Computed values

At the r2SCAN ΔSCF on r2SCAN+rVV10 geometries level, a surface Zn atom (bonded to 3 O, and to O of the adsorbate; 1.2 Å below the adsorbate-free surface's top heavy atom) beside the adsorbed product of the step O-InMe(dmp)* + H2O → O-In(OH)(dmp)* + CH4 (earlier: InMe2(dmp) binds at O-H and loses Me as CH4; dmp = 3-dimethylaminopropyl) on hydroxyl-covered wurtzite-type ZnO(0001) bearing 5.6 bridge-bonded OH groups per square nanometer (θ = 0.92 nm⁻²) (remark: its lab check passed, but had no case like this; the slab has an unscreened polarization field; the slab's own field lowers the top's lines by roughly 0.2 eV against the substrate's; the product may have lower forms) shows a Zn 2p3/2 core-level shift with respect to the substrate line of 0.06 eV and a Zn 2p3/2 XPS shift due to initial-state effects, measured from the substrate's own peak of -0.20 eV.